DFT results

α-Al2O3 (R-3c), Hf on Al's site next to a vacancy of Al, charge +2, spin 2, about C1 symmetry, nucleus: Al with 6 O at 1.82 to 1.95 Å, 1.95 Å from the atom with the most spin, mean of 2 alike by DD-PBE0 on HSE06 geometries (remark: the ground state is unsure; the isotropic part lacks core polarization) → ²⁷Al isotropic hyperfine coupling constant -9.22 MHz, ²⁷Al anisotropic hyperfine constant b (A∥ = a + 2b) -0.35 MHz
wurtzite AlN (P6₃mc, #186), sulfur on the nitrogen site next to a vacant nitrogen site, charge -1, spin 1/2, about C1 symmetry, nucleus: Al with 3 N at 1.93 to 1.95 Å, 2.91 Å from the atom with the most spin by DD-PBE0 on HSE06 geometries (remark: the isotropic part lacks core polarization) → ²⁷Al isotropic hyperfine coupling constant 189 MHz, ²⁷Al anisotropic hyperfine constant b (A∥ = a + 2b) 14.5 MHz